Calculated properties

Q: What does DFT (r2SCAN) give for In₄Cr₂Se₇S (Cm)?
A: The net magnetization is 0.5 Bohr magnetons per atom.

Task: estimate the MS-B86bl result for Zn substituting for Co in CsCl-type CoSi (Pm-3m) (1 in 16).
Answer: electronic density of states near the Fermi level (within about 0.4 eV) 0.549 states/eV per atom, spin polarisation near the Fermi level -57.86 %, M_tot per cell 11.79 μB and maximum atom-resolved spin moment 0.862 μB

Q: What does DFT-PBEsol give for a film, in (100) orientation, of intermetallic LaBi₃ (approximately 9 Å in thickness, {110}-oriented in the parent tetragonal frame, antimony in place of the outermost bismuth)?
A: The electronic density of states near the Fermi level (within about 0.2 eV) is 0.627 states/eV per atom.

Task: estimate the hybrid DFT (HSE06) result for the (11-20) surface of Zr4GaPN2 (P-6m2) (8.3 Å film) (remark: doubtful: it includes the strain energy of another functional's geometry).
Answer: surface energy σ 1.9 J m⁻²

Task: estimate the DFT-PBEsol result for Ir substituting for Ta in Ba₂AlTaO₆ (barium aluminum tantalum oxide) (Fm-3m) (1 of 4 replaced).
Answer: calculated maximum gap around the Fermi energy 2.337 eV and calculated occupied-unoccupied gap 0.000 eV

Q: What does hybrid DFT (HSE06) give for a (010)-oriented surface of Si₂CGe (Cm) (10.0 Å thick layer)?
A: The calculated smallest valence-to-conduction band gap at the same k-point is 1.264 eV.

Q: What does DFT (r2SCAN) give for a (101)-oriented surface of SrFe₂P₂ (strontium iron phosphide) (I4/mmm) (7.1 Å thick layer) (remark: doubtful)?
A: The work function is 4.4 eV.

Task: estimate the r2SCAN+SOC result for a (110)-oriented surface of intermetallic IrRhZnGa (F-43m) (8.5 Å thick layer).
Answer: work function 4.8 eV

Q: What does r2SCAN+rVV10 give for W substituting for Ti (next to 4 Ru and 4 Ti) in intermetallic Ti₃Ru (Fm-3m) (1 of 24 replaced)?
A: The electronic density of states near the Fermi level (within about 0.4 eV) is 0.860 states/eV per atom, the spin polarisation near the Fermi level is -9.89 %, the M_tot per cell is 21.75 μB and the maximum atom-resolved spin moment is 1.367 μB.

Task: estimate the r2SCAN+D4 result for the neutral S vacancy (site 2 of 2) in Zn₇S₄Se₃ (R3) (supercell size: 28 atoms, reference: pure elements).
Answer: defect formation energy 4.2 eV

Task: estimate the DFT (r2SCAN) result for La5Pb2O12 (C2/m).
Answer: atomic volume 16 Å^3/atom

Q: What does EV93 give for a (11-20)-oriented surface of Al₄AsSb₃ (P3m1) (10.6 Å thick layer)?
A: The ionization potential (IP) is 4.7 eV.